Calculated properties

## SiO2(101) (α-cristobalite, single SiOH: 4.9 nm⁻²), adsorbed product of the step O-SiH(NMe2)2* + H2O2 → O-Si(NMe2)2(OH)* + H2O (earlier: SiH(NMe2)3 binds at O-H and loses NMe2 as HNMe2), coverage 0.61 per nm²
r2SCAN on r2SCAN+rVV10 geometries results
remark: the product may have lower forms
adsorbate-induced vacuum level shift relative to the adsorbate-free surface: -0.64 eV

## bare 4H-polytype SiC(11-20), reacted InMe3 (split into CH3In (on C and Si), CH3 (on Si) and CH3 (on C)), coverage 0.93 per nm²
r2SCAN on r2SCAN+rVV10 geometries results
remark: other products may be lower
adsorbate-induced vacuum level shift relative to the adsorbate-free surface: -0.62 eV

## hydroxylated hexagonal La2O3(0001), with 10.0 OH per nm², adsorbed product of the step O-AlMeCl* + H2O → O-AlCl(OH)* + CH4 (earlier: AlMe2Cl monomer binds at O-H and loses Me as CH4), coverage 0.83 per nm²
r2SCAN on r2SCAN+rVV10 geometries results
remark: one of several forms of this termination; the surface is metastable, as it has a lower form; the product may have lower forms
adsorbate-induced vacuum level shift relative to the adsorbate-free surface: 0.70 eV

## p(2×2) asymmetric-dimer reconstruction of clean Ge(100), intact adsorbed N2H4, coverage 0.78 per nm²
r2SCAN on r2SCAN+rVV10 geometries results
adsorbate-induced vacuum level shift relative to the adsorbate-free surface: -0.46 eV